DFT results

| crystal | space group | functional | remark | formation enthalpy [eV per atom] |
|---|---|---|---|---|
| half-Heusler ZrPdGe | F-43m | LDA | - | -0.85 |
| K6S2Se | #139 | PBEsol+D3 | doubtful: it includes the strain energy of another functional's geometry | -1.14 |
| RuWSiGe3 | #8 | PBEsol | - | -0.11 |
| CaSr2Se3 | #164 | HSE06 | - | -2.24 |
| TiNb3B4 | Pmm2 | optB86b-vdW | - | -0.82 |
| AlScN2 | #12 | mBEEF | - | -1.63 |
| SrYAgS2Se | Cmcm | r2SCAN | - | -1.82 |
| Al2RhRu2Ti | #65 | RPA@r²SCAN | - | -0.85 |